Simulation summary

With DD-PBE0 on HSE06 geometries, we obtain for the complex formed by Mg substituting for Hf and Ti substituting for Hf (MgHf–TiHf) in monoclinic hafnium oxide (charge -1, spin 1/2, about C1 symmetry, nucleus: O with 3 Hf at 2.05 to 2.19 Å, 2.61 Å from the atom with the most spin) (remark: this charge is never the stable one; the sign means little, as η is near 1) a quadrupole coupling eQVzz/h of ¹⁷O of 1.54 MHz.